Q: What does GW (G₀W₀@PBE) give for SnGeO4 [Cmmm] (+5.4% shear strain between [001] and [010])?
A: The computed minimum direct band gap is 2.626 eV.